Computed values

Li5BaF7 [P31c]; r²SCAN; static dielectric constant: 12.6
tetragonal SnCuMg [P4/nmm, tetragonal]; r²SCAN; width of the clear window above the lowest plasmon: 0.00 eV; width of the hyperbolic range of photon energy: 0.00 eV; chroma C*: 28; lightness L*: 64; redness a*: 2; yellowness b*: -28
orthorhombic YAs2O4I [Amm2, orthorhombic]; G0W0@r²SCAN (with r²SCAN's spin-orbit coupling added); computed least direct gap by G0W0 with spin-orbit coupling: 3.51 eV; computed excess of the least direct gap over the band gap by G0W0 with spin-orbit coupling: 0.05 eV
Sc2MoTc3 [P63/mmc]; r²SCAN; magnetic moment: 0.00 μB per atom
orthorhombic Li3ClF6 [Cmmm, orthorhombic]; HSE; computed band gap: 3.68 eV
Sr3PbS4 [Pm-3m]; r²SCAN; density: 4.54 g/cm³; energy above competing phases: -3 meV/atom; cohesive energy: 4.53 eV/atom
monoclinic Ba2CN2Br2 [C2/m, monoclinic]; r²SCAN; magnetic moment: 0.00 μB per atom
orthorhombic hafnium monosilicide [Cmcm, orthorhombic]; r²SCAN; formation energy: -0.85 eV per atom; vs measured: HfSi (Pnma): formation enthalpy -142 kJ/mol (298 K)